- CdZn3S2Te2 [Cmm2], +1.5% uniaxial strain along [001]: r²SCAN electron band mass 0.14 m₀
- ScInN2 [R-3m]: PBE electron band mass 0.71 m₀
- Te-I: r2SCAN+D3(BJ) electron band mass 0.06 m₀; vs measured: electron mass 0.08 m_e (density-of-states)
- NbBiBa₂O₆ [Pmm2]: r²SCAN (remark: doubtful) electron band mass 1.57 m₀
- InBN₂ [R3̄m]: r²SCAN electron band mass 0.72 m₀
- SnK₂Cl₆ [P2₁/c]: TASK electron band mass 1.11 m₀
- AlSc₂YN₄ [P1], P1 chemical order, 58% hetero-pairs: rev-vdW-DF2 electron band mass 0.27 m₀
- ZrHfGe₂O₈ [Pmmm], +2% biaxial strain in (001), no Poisson relaxation: PBE electron band mass 0.22 m₀
- 15R-ZnS, under +1.12% shear between [11̄00] and [0001]: PBEsol electron band mass 0.17 m₀; vs measured: unstrained ZnS (phase not stated): electron mass 0.28 m_e (300 K)
- GaAlP2 [P3m1], +2.4% biaxial strain in the (11-20) plane: PBE (remark: doubtful) electron band mass 0.30 m₀
- Ga₃InSe₃S [P3m1]: GLLB-SC electron band mass 0.18 m₀
- SnTiCd₂O₆ [R3], biaxial ε∥ = +2%, (0001) plane: PBEsol electron band mass 0.32 m₀
- Mg4ZnCdO6 [Pm], +1% biaxial strain in the (001) plane, other dimensions held: mBJ electron band mass 0.39 m₀
- GaIn₃Te₂S₂ [P3m1], +1.5% biaxial strain in (0001), no Poisson relaxation: PBE+D3(BJ) electron band mass 0.11 m₀
- GeSiO4 [P321]: PBEsol electron band mass 0.57 m₀
- Ge5SiN8 [F-43m], +1.5% uniaxial strain along [001]: PBE electron band mass 0.39 m₀
- AlInCdO₄ [Imma], biaxial ε∥ = +1.5%, (001) plane: PBE electron band mass 0.21 m₀
- PbSnO₃ [Amm2], biaxial ε∥ = -2.4%, (001) plane: GLLB-SC electron band mass 0.34 m₀
- Ge₂ZrTiO₆ [Pmm2]: PBE electron band mass 0.44 m₀
- WY₂O₆ [Cmce]: PBE (remark: doubtful) electron band mass 0.46 m₀
- Mg₆Cd₂S₅Se₃ [P3m1]: PBEsol electron band mass 0.21 m₀
- TiCs₂Br₃I₃ [R3m]: WC (remark: doubtful) electron band mass 1.92 m₀
- SnSiO4 [I41md], -1.2% biaxial strain in the (001) plane: PBEsol electron band mass 0.28 m₀
- InGa2AlAs4 [Pm]: PBE+D3 electron band mass 0.03 m₀